Simulation summary

Formula & Space group & Functional & Mean electron effective mass [electron masses] \\
\hline
ZnAlPS & R3m & r²SCAN & 0.38 \\